When PbScAlS4 [P21] is calculated with DFT (r2SCAN), the V/N is 23.1 Å^3/atom.
We ran DFT (r2SCAN) on the (11-20) surface of YRh3 [P63/mmc] and found that its work function φ is 3.89 eV.
When MoSr₃O₆ [No. 148] is calculated with DFT (r2SCAN), the volumetric mass density is 4.74 g/cm3, the energy above the lowest-energy combination of other phases is 27 meV/atom and the cohesive energy (E_coh) is 5.64 eV atom⁻¹.
We ran hybrid DFT (HSE06) on Al₂CuAgS₄ [No. 82] and found that its calculated band-gap energy is 3.04 eV.